Calculated properties

[r²SCAN] Ca3 Ga2 Ge4 (C2/m), Al replacing Ge (next to 1 Ga and 2 Ge), 1/12 substitution: ΔE_sub = 0.40 eV
[r2SCAN+SOC] SrRh2SiGe (P4/nmm), (110) surface, 4.2 Å film (remark: doubtful): density of states within about 0.2 eV of the Fermi energy = 0.502 states/eV per atom
[rSCAN] WO2F2 (Cc), sheet, 2 layers: ionization energy = 9.30 eV
[HISS] Ge1 Sn1 Te3 (Ima2) (remark: doubtful: it relaxed to a cell whose proportions differ from the given one's by over 8%): density of states within about 0.4 eV of the Fermi energy = 0.108 states/eV per atom
[HSEsol] Ag1 Al1 Mg2 Se4 (I-42m), (100) surface, t_film = 8.9 Å: calculated bandgap energy = 2.01 eV
[r²SCAN] Ni2GeO4 (Fd-3m), B substituting for Ge, 1 in 4: ΔE_sub = 0.79 eV
[PET-OMat-S (machine-learned potential)] NbW2Si6 (I4/mmm): formation energy per atom = -0.37 eV/atom
[r²SCAN] Zn2SiO4-V (Imma), Ga substituting for Si, 1 in 4: unit-cell parameter a = 5.741 Å, cell parameter along the b axis = 11.59 Å, unit cell dimension c = 8.453 Å, average distance from the dopant site to its 4 nearest neighbors = 1.851 Å, atomic volume change ΔΩ/Ω_0 = 1.651 %